DFT results

1. monoclinic HfO2 in P21/c, Ta on Hf's site next to interstitial H, charge -1, spin 1/2, about C1 symmetry, nucleus: O with 2 Hf at 2.02 to 2.12 Å and 1 Ta at 2.07 Å, 2.07 Å from the atom with the most spin: hybrid DFT (HSE06) ¹⁷O A-tensor eigenvalue of smallest magnitude -1.51 MHz, principal component of A(¹⁷O) with the second-largest magnitude 7.80 MHz, oxygen-17 hyperfine interaction tensor eigenvalue farthest from zero 9.03 MHz, core-polarisation term of the isotropic ¹⁷O HFCC 0.75 MHz